Simulation summary

amorphous Ga-Zn oxide (Ga:Zn = 2:1), Ga atom (bonded to 4 O at 1.83 to 1.98 Å), defect-free, quenched sample 7 by DFT-r2SCAN (remark: such values missed their lab check; a learned potential made the glass) -> ⁷¹Ga C_Q 25.5 MHz, EFG asymmetry parameter η 0.77
initially bare cubic TaN(100), then modified (N replaced by 3 F: 5.2 per nm²), recoil ejection of F from the surface, 0.77 nm² slab at 0 K, outermost F launched along the outward normal, 2 bonds to substrate Ta by RPBE on r2SCAN geometries (remark: not checked against measurements) -> neutral F removal energy at frozen geometry 5.54 eV